Crystal & Space group & Case & Theory & Remark & E$_{form}$ [eV] \\
\hline
Zr$_{3}$WMo$_{2}$N$_{6}$ & P1 & neutral W on the Mo site (site 2 of 2), vs. pure elements, 36 atoms/cell & DFT-PBEsol & - & 0.47 \\
InGa$_{2}$AlSb$_{4}$ & Pmm2 & neutral Al on the In site, -2.25% biaxial strain in the (100) plane ({100} in the parent tetragonal cell), 32-atom supercell, referenced to the pure elements & DFT-PBEsol & doubtful & -0.22 \\
HfPt2Se6 & P-3m1 & neutral Pt vacancy, 36-atom cell, from the pure elements & PBE+D3(BJ) & - & 3.18 \\
Ta5NbN6 & P-6 & neutral Ta vacancy (site 3 of 4), 36-atom cell, from the pure elements & DFT-PBE & doubtful: it includes the strain energy of another functional's geometry & 3.50 \\
SnGe & F-43m & neutral F interstitial defect, 32-atom supercell, Sn-rich conditions & SCAN & doubtful: it includes the strain energy of another functional's geometry & -2.03 \\
HfTiMo$_{2}$Si$_{4}$ & C2/m & neutral B interstitial defect, vs. pure elements, 32 atoms/cell & DFT-r2SCAN & - & 0.55 \\
TiW$_{2}$CN$_{2}$ & P-6m2 & neutral W on the Ti site, vs. pure elements, 24 atoms/cell & DFT-r2SCAN & - & 2.38 \\
Ga$_{3}$AlP$_{4}$ & P-4m2 & neutral P on the Ga site (site 2 of 2), vs. pure elements, 32 atoms/cell & SevenNet-l3i5 (machine-learned potential) & - & 1.88 \\
VTa$_{2}$NbC$_{4}$ & Pmm2 & neutral Nb on the C site (site 4 of 4), vs. pure elements, 32 atoms/cell & DFT (LDA) & doubtful: it includes the strain energy of another functional's geometry & 3.56 \\
CrNbC$_{2}$ & R-3m & neutral O interstitial defect, vs. pure elements, 28 atoms/cell & r²SCAN+rVV10 & doubtful: it includes the strain energy of another functional's geometry & 3.34 \\
Ba2ZrSnO6 & I4/m & neutral Zr-on-Ba antisite, 30-atom cell, from the pure elements & DFT-PBEsol & - & 2.12 \\
Hf$_{3}$NbO$_{8}$ & I-42m & neutral O-site vacancy (10-fold site), vs. pure elements, 24 atoms/cell & DFT-PBE & doubtful & 5.55 \\
Ga$_{2}$Al$_{3}$P$_{3}$As$_{2}$ & Imm2 & neutral Ga on the As site, vs. pure elements, 30 atoms/cell & DFT-PBE & - & 2.91 \\
chalcopyrite LiInTe$_{2}$ & - & neutral H interstitial defect, vs. pure elements, 32 atoms/cell & MACE-MPA-0 (machine-learned potential) & - & 0.83 \\
SnGeSi$_{2}$O$_{8}$ & C2/m & neutral Si-site vacancy, vs. pure elements, 36 atoms/cell & DFT-r2SCAN & doubtful: it includes the strain energy of another functional's geometry & 14.31 \\
C54 TiSi2 & Fddd & neutral Si vacancy, under -3% of biaxial strain in the (010) plane, 36-atom cell, Si-rich & DFT-PBE & - & 2.34 \\
Mg3Zn2O5 & R-3m & neutral Li interstitial, 40-atom cell, from the pure elements & r²SCAN+D3(BJ)-ATM & doubtful: it includes the strain energy of another functional's geometry & 2.99 \\
α-quartz GeO2 & P3221 & neutral H interstitial, 27-atom cell, Ge-rich & DFT-PBE & doubtful: it includes the strain energy of another functional's geometry & 1.37 \\
GaAlSbAs & R3m & neutral Al interstitial, vs. pure elements, 28 atoms/cell & DFT (LDA) & doubtful: it includes the strain energy of another functional's geometry & 1.80 \\
NaCuSe & P4/nmm & neutral Se-site vacancy, vs. pure elements, 24 atoms/cell & PET-MAD-S 1.6 (machine-learned potential) & - & 2.97 \\
LaB6 & Pm-3m & neutral La interstitial, 28-atom cell, La-rich & PBE+D3(BJ) & doubtful: it includes the strain energy of another functional's geometry & 9.08 \\
BiSb3Se3Te3 & Cm & neutral Sb vacancy (site 1 of 3), 30-atom cell, from the pure elements & DFT-r2SCAN & doubtful: it includes the strain energy of another functional's geometry & 1.68 \\
AgCuI$_{2}$ & P3m1 & neutral I-site vacancy (next to 1 Ag and 3 Cu), vs. pure elements, 36 atoms/cell & DFT-PBE & doubtful: it includes the strain energy of another functional's geometry & 3.07 \\
Si2SnGe & Pmm2 & neutral Ge-on-Sn antisite (site 2 of 2), 24-atom cell, from the pure elements & DFT (LDA) & doubtful: it includes the strain energy of another functional's geometry & -0.09 \\
TiSb$_{2}$ & I4/mcm & neutral Ti-site vacancy, 24-atom supercell, Ti-rich conditions & DFT (LDA) & doubtful: it includes the strain energy of another functional's geometry & 2.16 \\
InAlPSb & P3m1 & neutral P-on-Al antisite, 36-atom cell, from the pure elements & DFT-PBE & doubtful: it includes the strain energy of another functional's geometry & 1.92 \\
GaAl$_{2}$NAs$_{2}$ & Imm2 & neutral Al on the Ga site, vs. pure elements, 30 atoms/cell & PET-MAD-S 1.6 (machine-learned potential) & - & -0.93 \\
In$_{2}$AlP$_{3}$ & P3m1 & neutral Al-site vacancy, vs. pure elements, 24 atoms/cell & DFT-PBE & - & 4.49 \\
Ti$_{2}$TaRuAl$_{8}$ & Amm2 & neutral Al on the Ti site (site 1 of 2), vs. pure elements, 36 atoms/cell & DFT-PBE & - & 1.81 \\
hexagonal WN & P-6m2 & neutral N-site vacancy, 36-atom supercell, W-rich conditions & MACE-MPA-0 (machine-learned potential) & - & 0.94 \\
HfZrSe$_{2}$Te$_{2}$ & P-3m1 & neutral Zr on the Hf site, vs. pure elements, 24 atoms/cell & rev-vdW-DF2 & - & -0.21 \\
Na$_{3}$OCl & Pm-3m & neutral Cl-site vacancy, vs. pure elements, 40 atoms/cell & DFT (LDA) & - & 4.55 \\